| Formula | Case | Theory | Remark | Isotropic ⁷³Ge hyperfine coupling a [MHz] | Axial ⁷³Ge hyperfine coupling b (A∥ = a + 2b) [MHz] |
|---|---|---|---|---|---|
| alpha-Ge | vacancy-H pair (v_Ge–H_i), at the measured lattice, charge 0, spin 1/2, about Cs symmetry, nucleus: Ge with 4 Ge at 2.44 to 2.49 Å, 5.89 Å from the atom with the most spin, mean of 2 alike | HSE06 | probably depends on the cell's size; sensitive to the k-mesh; rough, as it's sensitive to the k-mesh; the isotropic part lacks core polarization | -9.18 | -2.13 |